Simulation summary

With r²SCAN+U, we obtain for Co₃O₃(PO₄) (No. 160) an E_f of -1.6 eV atom⁻¹. Calculations on CaNiSi (No. 129) with r²SCAN+rVV10 yield a net magnetic moment μ of 0.0 μB per atom. Calculations on Na₂FeF₆ (No. 136) with r²SCAN+U (remark: the magnetic order is undecided) yield a net magnetic moment μ of 0.4 μB per atom. With PBEsol+DMFT at 600 K, we obtain for Mg₃Ni₄O₈ (No. 166) (double counting: following, kelvin: 600) a magnetic-ion PDOS normalized to the total DOS at the poorer DMFT gap edge (0 when the gap is absent or determined by a wide band) of 1 %. With HSEsol, we obtain for Cs₂PdBr₄ (No. 123) a net magnetic moment μ of 0.0 μB per atom. Calculations on Li₂CuAu₃Sn₂ (No. 156) with r2SCAN yield a compression modulus of 80 GPa. With r²SCANh, we obtain for CsAgCoF₆ (No. 15) a theoretical bandgap energy of 2.3 eV. Calculations on SrCdSb2 (P21/m) with r²SCAN+rVV10 yield a net magnetic moment μ of 0.0 μB per atom.